Computed values

[r²SCAN+rVV10] tetragonal Sr₈AuP₅ (strontium gold phosphide) (I4̄): bulk modulus = 42 GPa
[r²SCAN+U] rhombohedral Bi₂MgFeO₆ (bismuth magnesium iron oxide) (R3): bulk modulus = 117 GPa
[r²SCAN] Cu3Zn5 (P4/mmm): bulk modulus = 124 GPa
[r²SCAN] rhombohedral Ta₂W₄Mo intermetallic (R3̄m): bulk modulus = 279 GPa
[r²SCAN+rVV10] monoclinic MnSb2S4 (C2/m): bulk modulus = 29 GPa
[r²SCAN] tetragonal CrCo₅Al₄ intermetallic (P4/mmm): bulk modulus = 197 GPa
[r²SCAN] tetragonal Sr₄Zn intermetallic (I4/mmm): bulk modulus = 16 GPa
[r²SCAN] NiPd3As8 (R-3): bulk modulus = 123 GPa
[r²SCAN] orthorhombic Mg₆In₅ intermetallic (Cmmm): bulk modulus = 42 GPa
[r²SCAN+rVV10] trigonal Ac₂SiBr₂ (P3̄m1): bulk modulus = 26 GPa
[r²SCAN+rVV10] monoclinic CaSeO₄·2H₂O (C2/c): bulk modulus = 47 GPa
[r²SCAN+U] triclinic BaTi₆O₁₂ (barium titanium oxide) (P1̄): bulk modulus = 125 GPa
[r²SCAN] tetragonal LaIrPN (P4/nmm): bulk modulus = 185 GPa
[r²SCAN+rVV10] orthorhombic CaLa₄P₅ (calcium lanthanum phosphide) (Immm): bulk modulus = 71 GPa
[r²SCAN+U] orthorhombic FeTe₂O₅ (Pna2₁): bulk modulus = 64 GPa
[r²SCAN] rhombohedral Sc₄CoRu₂In intermetallic (R3̄m): bulk modulus = 115 GPa
[r²SCAN] Mo3Mn3C (Fd-3m): bulk modulus = 182 GPa
[r²SCAN] tetragonal Y₃MgAg₄ intermetallic (P4/mmm): bulk modulus = 69 GPa
[r²SCAN+rVV10] tetragonal Y₄AsTe₃ (I4/mmm): bulk modulus = 70 GPa
[r²SCAN] monoclinic Ta₂NiAs (tantalum nickel arsenide) (P2₁/m): bulk modulus = 225 GPa
[r²SCAN] orthorhombic Ba₂LaF₆ (barium lanthanum fluoride) (Immm): bulk modulus = 68 GPa
[r²SCAN+rVV10] triclinic C₅H₁₂Br₃Cu₂N (P1̄): bulk modulus = 16 GPa
[r²SCAN] Sc4Co2Ag (R-3m): bulk modulus = 77 GPa
[r²SCAN] rhombohedral CaTi₄(PO₄)₆ (R3̄): bulk modulus = 70 GPa
[r²SCAN] α-B (R-3m): bulk modulus = 215 GPa [measured: B (β-rhombohedral (R-105), R-3m): bulk modulus = 185 GPa (neutron diffraction)]
[r²SCAN] tetragonal BaSrZn intermetallic (P4/mmm): bulk modulus = 17 GPa
[r²SCAN] rhombohedral Ta₇W intermetallic (R3̄m): bulk modulus = 213 GPa
[r²SCAN+rVV10] monoclinic La₄Bi₃Se (lanthanum bismuth selenide) (P2/c): bulk modulus = 57 GPa
[r²SCAN] tetragonal Sr₂MgCu₃Ge₄ (strontium magnesium copper germanide) (P4̄m2): bulk modulus = 70 GPa
[r²SCAN+rVV10] tetragonal Sn₄SbTe₃ (I4/mmm): bulk modulus = 49 GPa
[r²SCAN+rVV10] orthorhombic Y₃AsSe₆ (Cmc2₁): bulk modulus = 53 GPa
[r²SCAN] tetragonal MgIr₃In₂ intermetallic (P4/mmm): bulk modulus = 187 GPa